Simulation summary

Within r2SCAN+rVV10//rev-vdW-DF2, *MoOF₃ → *MoOF₂ + *F over Mo(111) (remark: this method puts whole depositions too far uphill) is found to have a ΔE_rxn (species adsorbed separately) of -0.43 eV.